- Pt (space group Fm-3m), Mn substituting for Pt, 1 in 27: DFT (PBEsol) mean density of states in a window of roughly ±0.4 eV centred on EF 1.387 states/eV per atom, electron spin polarization in an energy window around EF 5.14 %, total spin magnetic moment of the cell 4.916 μB, largest local magnetic moment (spin contribution) 3.662 μB
- Bi2Sb2SeTe5, sheet: DFT (PBE) a 4.322 Å, unit-cell edge length b 7.502 Å, thickness excluding van der Waals radii 7.440 Å